First-principles data

| crystal | space group | functional | remark | average DOS within approximately ±0.2 eV of the Fermi level [states/eV per atom] |
|---|---|---|---|---|
| CuNb2Sb3 | P-4m2 | SCAN+rVV10 | - | 0.528 |
| ZrRu5Si4 | P4/mmm | PBEsol | - | 0.394 |
| BaBi2 | C2/m | PBEsol | doubtful | 0.418 |
| In2NiAu3Sn3 | P3m1 | r²SCAN+rVV10 | - | 0.440 |